First-principles data

According to LDA, chromium disulfide in P-3m1 has a net magnetic moment of 0.68 μB per atom.
According to PET-OMAD-S+D3(BJ) (machine-learned potential), MoW2Si6 in C222 (+0.5% (001) biaxial strain) (remark: without LO-TO splitting) has a highest zone-center phonon frequency of 432 cm⁻¹.
At the HSE06@PBE level, AlGa2In3N6 in Cm (4 GPa) shows a calculated band gap of 1.67 eV.
At the rev-vdW-DF2 level, CrBr3 in R-3 (-1% biaxial strain in the (0001) plane) (remark: doubtful) shows a mean electron effective mass of 1.68 electron masses.
According to PBEsol, lutetium orthoaluminate in Imma has a calculated smallest direct gap of 4.468 eV.
According to WC, Li2CuGe in F-43m (on the lattice of Li2AuGe) has a density of states within about 0.2 eV of the Fermi level of 0.303 states/eV per atom and a mean Fermi velocity of 8.426 10⁵ m/s.
According to PBE, Ag3Ca3P2As in P-6 has a volume of 20.7 Å³ per atom.
According to MACE-MPA-0 (machine-learned potential), Ti2NbSi6 in C222 has a volume of 14.3 Å³ per atom.
According to PBE, an ultrathin sheet of MoSeTe (-1.2% in-plane uniaxial strain perpendicular to the shortest lattice vector) has a transverse strain in the plane of 0.277 %.
At the MEAM (force field) level, bcc molybdenum (+1.6% (001) biaxial strain) shows an energy relative to the unstrained cell of 12.51 meV/atom and a mean in-plane stress, positive in tension of 7.786 GPa.
According to PBE, Al3Ga2In3N8 in P3m1 (under uniaxial strain of -1.2% in the [11-20] direction) has a calculated smallest direct gap of 0.453 eV.
At the rigid-ion Morse (force field) level, SnGeO4 in Cmmm (+0.5% (001) biaxial strain) shows a volume of 10.7 Å³ per atom.